Computed values

Compound; Space group; System; Method; Result
TmRhAl; Pnma; (101) surface; learned potential, on a structure that it relaxed and DFT didn't; "E_ads(H) from an ML potential on its own relaxed geometry without DFT relaxation -0.55 eV; E_ads of CH₃ (MLIP energy and geometry, no DFT relaxation) 0.30 eV; MLIP adsorption energy of H relative to that of CH₃ (MLIP-relaxed structure, no DFT relaxation) -0.85 eV"
alpha-iron disilicide; -; (110) slab; learned potential, on a structure that it relaxed and DFT didn't; "E_ads(H) from an ML potential on its own relaxed geometry without DFT relaxation -0.50 eV; E_ads of CH₃ (MLIP energy and geometry, no DFT relaxation) 0.29 eV; MLIP adsorption energy of H relative to that of CH₃ (MLIP-relaxed structure, no DFT relaxation) -0.79 eV"
trigonal VNiPt₇; P312; (21̄1̄1) slab; learned potential, on a structure that it relaxed and DFT didn't; "E_ads(H) from an ML potential on its own relaxed geometry without DFT relaxation -0.50 eV; E_ads of OH (MLIP energy and geometry, no DFT relaxation) -0.44 eV; MLIP adsorption energy of H relative to that of OH (MLIP-relaxed structure, no DFT relaxation) -0.06 eV"
orthorhombic Au₂TlP₂; Cmcm; (110) slab; learned potential, on a structure that it relaxed and DFT didn't; "E_ads(H) from an ML potential on its own relaxed geometry without DFT relaxation -0.29 eV; E_ads of CH₃ (MLIP energy and geometry, no DFT relaxation) 0.04 eV; MLIP adsorption energy of H relative to that of CH₃ (MLIP-relaxed structure, no DFT relaxation) -0.33 eV"